{"compound": "O-deficient site (V_O) with 2 H added, close to the monoclinic HfO2(001)/a-SiO2 interface", "system": "at a depth of 0.7 Å in monoclinic HfO2 from interface 1", "method": "DFT-r2SCAN", "remark": "one site in one model; a metastable level in HSE06; the passivant doesn't stay bonded at the defect; a nearby site is lower; a lower state of another sort isn't counted; its depth differs with its charge; the same calculation in HSE06 missed its lab check", "ε(+4/+3) − E_VBM (monoclinic HfO2) [eV]": 2.55}